When intermetallic PtCu (P4mm) is calculated with DFT (PBEsol), the resistivity ρ at 300 K is 7.1 μΩ-cm.
In the lab, AlAs (F-43m) shows a smallest direct gap of 3.13 eV. When zinc-blende AlAs (F-43m) is calculated with WC, the calculated lowest direct band-gap energy E_dir is 1.858 eV.